DFT results

When a surface Co atom (bonded to 9 Co, and to C and Al of the adsorbate; 0.1 Å above the adsorbate-free surface's top heavy atom) beside the adsorbed product of the step AlMe* → Al* + Me* (earlier: AlMe3 monomer dissociates at its bond to Me, then the fragment gives Me to the face) on adsorbate-free Co (0001) facet (coverage 1.19 × 10¹⁴ cm⁻²) is calculated with r2SCAN ΔSCF on r2SCAN+rVV10 geometries (remark: its lab check passed, but had no case like this; the product may have lower forms; about the mean of a spin-split line), the binding energy offset of the cobalt 2p3/2 photoemission peak from the substrate's own peak is -0.11 eV, the initial-state contribution to the Co 2p3/2 core-level shift relative to the substrate peak is -0.06 eV and the core-hole screening contribution to the Co 2p3/2 BE shift relative to the substrate signal is -0.05 eV.